Calculated properties

r²SCAN predicts that Cu16Zn7TiSn8Se24S8 (P1) has a crystal density of 5.37 g/cm3, a decomposition energy ΔEd (compound minus competing phases) of 42 meV per atom and an atomisation energy per atom of 3.43 eV per atom. r²SCAN gives SrSc4Pt5 (P4/mmm) a crystal density of 10.90 g/cm3, a decomposition energy ΔEd (compound minus competing phases) of 13 meV per atom, an atomisation energy per atom of 5.85 eV per atom and a DOS at EF of 0.48 per eV per atom. r²SCAN+rVV10 predicts that ordered Rb0.5Na0.5Hg2 (P6/mmm) has a crystal density of 8.71 g/cm3, a decomposition energy ΔEd (compound minus competing phases) of 0 meV per atom, an atomisation energy per atom of 1.09 eV per atom and a DOS at EF of 0.36 per eV per atom. HSE06 gives BaTm2ZnO5 (Pnma) a ΔEf of -3.03 eV per atom. r²SCAN, against HSE06's band edges predicts that interstitial Mg in BeCN2 (I-4m2) has a donor ionization energy ΔED from the conduction band edge of 3.48 eV, an acceptor energy level EA measured from the top of the valence band of 4.04 eV and a deepest defect transition level, from the nearer of the VBM and CBM of 1.52 eV. r²SCAN predicts that Y16Bi15CrO48 (P1) has a ΔEf of -2.55 eV per atom. r²SCAN gives Fe5Sn (Cmmm) (elements: metals) a lowest E_f (antisite pair) of 0.18 eV. HSE06 gives Bi2WO6 (C2/m) a computed direct band gap of 3.40 eV. r²SCAN+rVV10 predicts that the (001) scheelite-type ErVO4 surface has a surface energy per unit area of 1.09 J/m2. r²SCAN predicts that Ca8H (Fm-3m) (no spin) has a ΔEf of -0.07 eV per atom. r²SCAN predicts that the (021) MoCr2C surface (Cmcm) (no spin) has a surface energy per unit area of 3.14 J/m2. r²SCAN gives Sr2P2S6 (P21/c) a r2SCAN high-frequency relative permittivity of 4.53.